With r²SCAN, we obtain for Pb2HfRuO6 (space group Fm-3m) (+2.25% uniaxial strain along [110]) a magnetization M of 0.2 μB/atom.

With GGA-PBE, we obtain for ilmenite-type MgMnO3 (remark: not the ground state) a magnetization M of 0.6 μB/atom.

With GGA-PBEsol, we obtain for Fe3Co8Pd intermetallic (space group P2/m) ((010) biaxial strain, ε = +1%) a magnetization M of 1.7 μB/atom.

Calculations on Fe2Co3Au3 intermetallic (space group P4mm) with GGA-PBEsol yield a magnetization M of 1.3 μB/atom.

Calculations on MoVS3Se (space group P3m1) (ε_[1-100] = +1.5%, uniaxial) with vdW-DF2 yield a magnetization M of 0.1 μB/atom.

Calculations on VFeF6 (space group P42/mcm) with r²SCAN yield a magnetization M of 0.4 μB/atom.

With DFT-LDA, we obtain for Mo3ReS5Se3 (space group P3m1) ((0001) biaxial strain, ε = +1.6%) a magnetization M of 0.0 μB/atom.

With revPBE, we obtain for MnFe2 intermetallic (space group Cmmm) ((001) biaxial strain, ε = +1.5%) a magnetization M of 1.8 μB/atom.

Calculations on the sodium magnesium vanadium fluoride Na2MgVF7 (space group Imma) with r²SCAN yield a magnetization M of 0.2 μB/atom.

Calculations on Ba3Fe2O5Se (space group P4/mmm) with r2SCAN+rVV10 yield a magnetization M of 0.8 μB/atom.

Calculations on PdNi2 (space group Immm) (+1.5% uniaxial strain along [001]) with rSCAN yield a magnetization M of 0.6 μB/atom.

In experiments on TaCo2Al (phase not stated), the saturation moment per atom is 0.375 μB (at 4.2 or 5 K). With GGA-PBEsol, we obtain for TaCo2Al intermetallic (space group P4/mmm) (FM) a magnetization M of 0.3 μB/atom.

With r²SCAN, we obtain for the lead iron manganese oxide PbFe3Mn4O12 (space group R-3) a magnetization M of 0.0 μB/atom.

With GGA-PBE, we obtain for Rb3FeF6 (space group I4/mmm) a magnetization M of 0.5 μB/atom.

Calculations on CeAgSn intermetallic (space group P63mc) with r²SCAN yield a magnetization M of 0.3 μB/atom.

With GGA-PBEsol, we obtain for the vanadium tin sulfide VSnS4 (space group P3m1) (-2.25% biaxial strain in (0001), no Poisson relaxation) a magnetization M of 0.2 μB/atom.